## KCrP$_{2}$Se$_{5}$S$_{2}$ (C2, no. 5)
DFT-HSE06 results
calculated E$_{gap}$: 2.67 eV

## Na$_{2}$TlInF$_{6}$ (R3, no. 146)
DFT-r2SCAN results
shortest In–F distance: 2.08 Å
shortest Na–F distance: 2.23 Å
shortest Tl–F distance: 2.61 Å

## Fe2CoGaC (C2/m)
DFT-r2SCAN results
⟨V$_{Bader}$⟩(Fe): 10.6 Å3
⟨V$_{Bader}$⟩(Co): 11.0 Å3
⟨V$_{Bader}$⟩(Ga): 14.3 Å3
⟨V$_{Bader}$⟩(C): 8.6 Å3

## AuInGeS$_{3}$ (Cmcm, no. 63)
DFT-HSE06 results
calculated E$_{gap}$: 1.27 eV

## Sc$_{2}$Pt$_{9}$Au (P4/mmm, no. 123)
DFT-r2SCAN results
reflectance at 450 nm: 63 %
reflectance at 550 nm: 63 %
reflectance at 633 nm: 58 %
reflectance at 650 nm: 56 %

## AgCuHgSiSe4 (I-4)
DFT-r2SCAN results
band gap pressure coefficient: 40.8 meV/GPa
calculated band gap volume deformation potential: -2.45 eV
calculated V(∂E$_{g}$^dir/∂V): -2.45 eV
K: 60.0 GPa

## ScPtCu (Cmcm, no. 63)
DFT-r2SCAN results
width of the hyperbolic frequency range: 0.00 eV
avg. Im ε$_{inter}$ for λ from 800 to 2500 nm: 45

## TiRuIr$_{6}$ (P4/mmm, no. 123)
DFT-r2SCAN results
bulk resistivity times mean free path along the axis where the product is largest: 7.80 ×10⁻¹⁶ Ω m²